We ran HSE06 on r²SCAN geometries on a Ga atom (with a share of the trapped electrons; neighbours O at 1.83, 1.93 and 2.04 Å; nearest metal In at 2.81 Å; 1.52 Å from the defect) at an O vacancy (charge 0; the missing O was bonded to 1 In and 2 Ga; nearest metals Ga at 1.5 Å, In at 1.9 Å, Ga at 2.7 Å, Zn at 3.2 Å and Zn at 3.3 Å) in amorphous InGaZnO4 of low density (4.75 g/cm³) (remark: such values missed their lab check; a learned potential made the glass) and found that its quadrupole coupling C_Q of ⁷¹Ga is 26.5 MHz and its field-gradient asymmetry η is 0.77.